Computed values

We ran r2SCAN+rVV10 on a (100)-oriented slab of Pb2SnS3 (film thickness ~8 Å, {110}-oriented with respect to the parent cubic axes) and found that its ionisation energy is 4.62 eV. We ran r2SCAN on LiNbOsSn [F-43m] and found that its effective mass of electrons is 0.38 m_0. We ran WC on a neutral hafnium-on-manganese antisite in Hf4Mn [I4/m] (25-atom host supercell) and found that its N(E) within ~0.4 eV of E_F is 1.065 states/eV per atom. When a (110)-oriented Ti2WNi surface [P4/mmm] (film 4.4 angstroms in thickness) is calculated with r2SCAN, the surface energy σ is 2.34 J m⁻². We ran HSE06 on substitutional indium on the gallium site in V3Ga2C [P4_132] (1 of 8 replaced) and found that its calculated electronic gap between occupied and empty levels is 0.000 eV. When Ni2Sn [P6_3/mmc] is calculated with MACE-MPA-0 (machine-learned potential), the formation energy per atom is -0.15 eV/atom. We ran optB88-vdW on a (110)-oriented Y2PtIn surface [P4/mmm] (film 7.5 angstroms in thickness) and found that its electron work function is 3.12 eV. When a (100)-oriented FrTl2Cl3 surface [I4/mmm] (film 7.0 angstroms in thickness) is calculated with HSE06, the nearest-neighbor distance averaged over all atoms is 3.218 Å, the slab thickness between the outermost nuclei is 4.874 Å and the shortest nearest-neighbor distance is 3.103 Å.